DFT results

monoclinic HfO2 in P21/c, selenium dopant on an oxygen site, O site with Hf coordination number 4 and average bond distance 2.20 Å, supercell moment 1 μB for charge +5, 0 μB for charge +4 by DFT-HSE06 (remark: it has rearranged away from the named sites; one charge is never the lowest (negative U); an unsure charge correction; the host itself traps this carrier about as well) => transition level above valence band (+5/+4) 0.05 eV, transition level below conduction band (+5/+4) 5.67 eV